Within r2SCAN+rVV10, BaSrPdIn [R3m, #160] is found to have a wavelength (dip in reflectance) of 420 nm and a reflectance (dip in reflectance) of 33 %.